DFT results

the intermediate in the aqueous cleavage of the Ge-H bond of Ge(GeH3)3-H (a cluster model of germanium) by OH⁻ with N(CH3)4⁺, 3 further explicit waters, etchant at 1 mol/L, its parts already together, direct path with no adduct; at this point: with the bond broken and a new group on the center by ωB97M-V/SMD//B3LYP-D4 → intrinsic atomic orbital partial charge on the central germanium atom 0.44 e, leaving H atom charge (IAO) -0.61 e, bond order (Wiberg) of the new Ge–O linkage 0.75
second intermediate in the aqueous cleavage of the Ge-Ge bond of GeH(GeH3)(OH)-GeH3 (a cluster model of germanium) by F⁻ with NH4⁺, 3 further explicit waters, etchant at 1 mol/L, its parts already together, direct path with no adduct; at this point: with the bond broken and a new group on the center by ωB97M-V/SMD//B3LYP-D4 → intrinsic atomic orbital partial charge on the central germanium atom 1.07 e, leaving Ge atom charge (IAO) -0.39 e, bond order (Wiberg) of the new Ge–F linkage 0.50
second transition state in the aqueous cleavage of the Ge-Ge bond of Ge(GeH3)3-GeH3 (a cluster model of germanium) by water (helped by H3PO4), 3 further explicit waters, etchant at 1 mol/L, direct path with no adduct; at this point: H transfer by ωB97M-V/SMD//B3LYP-D4 → intrinsic atomic orbital partial charge on the central germanium atom 0.40 e, leaving Ge atom charge (IAO) -0.15 e
second transition state in the aqueous cleavage of the Ge-Si bond of GeH2-Si on an edge of a ten-atom cage cut from silicon and capped with H, as on a (100) face, with Si elsewhere (a cluster model of SiGe) by F⁻, 3 further explicit waters, etchant at 1 mol/L, direct path with no adduct; at this point: Ge-F breaks and H transfer by ωB97M-V/SMD//B3LYP-D4 → intrinsic atomic orbital partial charge on the central germanium atom 0.68 e, leaving Si atom charge (IAO) -0.18 e